Simulation summary

crystal, method, hole barrier from the film into the substrate [eV], electron barrier from the substrate into the film [eV]
tetragonal ZrO2(100)/cubic ScNiSb(110) junction, r²SCAN+rVV10 with HSE06 band edges, -4.74, 0.590